We ran DFT-r2SCAN on C2NScZr2 in Immm and found that its shear modulus is 167 GPa and its Young's modulus is 400 GPa.